First-principles data

* KAlMo2O8 (P-3m1): evGW0 from r²SCAN least direct gap by evGW0 7.25 eV